First-principles data

| compound | symmetry | system | functional | remark | result |
|---|---|---|---|---|---|
| Ge (Fd-3m) with Bi on 0.781% of the Ge sites (3.4×10²⁰ cm⁻³) | - | periodic array of neutral dopants, at the undoped r2SCAN lattice, no spin-orbit coupling, conduction band edge taken at L | LAK on r²SCAN geometries | the same calculation in HSE06 missed its lab check; the mass is rough, as the band is strongly mixed; the sampled k-points may miss some valleys | optical effective mass of the electrons 0.167 m_e; unscreened plasma energy 1.68 eV |
| bromellite (BeO) | - | substitutional Y impurity at the Be site | r²SCAN with HSE06 band edges | less sure for a partly filled d or f shell; the host's gap may be too narrow; this method missed its lab check | transition level above valence band (0/-1) 8.42 eV; transition level below conduction band (0/-1) 1.15 eV |
| 3C-SiC | F-43m | Nb on C's site, charge +3, Nb relaxed off the site, like an interstitial beside a vacancy, no free-carrier scattering, 1e20 defects/cm³ | r²SCAN + T-matrix and Boltzmann transport | this method missed its lab check on dopants that give free carriers; the defect's scattering is probably a little low; may not be converged in the phonon mesh | lattice thermal conductivity at 300 K (with only the defect's force-constant change) 200 W/(m K) |
| anatase TiO2 with 1 La for Ti and 1 F for O in 8 formula units | - | lowest arrangement found, stress-free, space group Cm | r²SCAN+rVV10 | not checked against measurements; functionals give different space groups | share of O in the valence band edge 0.94; share of Ti in the conduction band edge 0.98 |
| α-cristobalite SiO2(101) with 4.9 OCH3 per nm² and adsorbed H2S | - | coverage 0.61 per nm², intact | ωB97M-V//r²SCAN+rVV10 | not checked against measurements; distant slab atoms move, so it may depend on the cell's size | adsorption energy (negative if bound) -0.31 eV |
| W(110)/amorphous Al2O3/W(110) stack | - | Al atom (bonded to 3 O at 1.82 to 1.95 Å and 4 W at 2.71 to 3.21 Å; 2.2 Å into the amorphous Al2O3 from the electrode's outer plane) in a stack | r²SCAN ΔSCF | atoms' shifts narrowly missed their lab check; one small model of the interface; the stack has a lower, rebuilt form; the oxide's binding energies are probably too high | core-level Al 2p binding energy (from the Fermi level, calibrated to one measured line) 73.62 eV |
| YPtGe | Pnma | r2SCAN structure, axes b < a < c | PBEsol | - | ballistic conductance per area (across the (001) plane) 0.350 ×10¹⁵ S/m²; ballistic conductance per area (across the (100) plane) 0.405 ×10¹⁵ S/m²; ballistic conductance per area (across the (010) plane) 0.536 ×10¹⁵ S/m²; ballistic conductance per area (across the (110) plane) 0.499 ×10¹⁵ S/m²; ballistic conductance per area (across the (101) plane) 0.385 ×10¹⁵ S/m²; ballistic conductance per area (across the (011) plane) 0.504 ×10¹⁵ S/m² |
| Pt(MeCp)Me3 adsorbed on Si0.5Ge0.5(100)-(2×1), with one H on each dimer atom | - | coverage 0.82 per nm², intact | r²SCAN+rVV10 | one random arrangement of the alloy | net Bader charge on the adsorbate -0.01 e; vacuum level shift on adsorption -0.22 eV |